| Compound | Symmetry | Case | Method | Remark | Static relative permittivity |
|---|---|---|---|---|---|
| monoclinic HfZn₃Mg₃O₈ | No. 12 | - | r2SCAN meta-GGA | - | 17.6 |
| tetragonal ScBaGeF | No. 129 | under biaxial strain of +2% in the (110) plane | r2SCAN+D3(BJ) | doubtful | 18.8 |
| BaSr3Cl4I4 | I4mm | - | GGA-PBEsol | - | 9.5 |
| triclinic AuPbSnCl₇ | No. 1 | - | r2SCAN meta-GGA | - | 16.7 |
| orthorhombic GaInP₂ | No. 65 | external pressure of 1.5 GPa | GGA-PBEsol | doubtful | 12.2 |
| CsNa2BiBr6 | R3 | +2.4% biaxial strain in the (0001) plane, other dimensions held | r2SCAN meta-GGA | - | 8.9 |
| monoclinic Al₂GaScInN₅ | No. 8 | - | GGA-PBEsol | - | 10.9 |
| orthorhombic K₂SiP₂ | No. 72 | - | r2SCAN meta-GGA | - | 9.0 |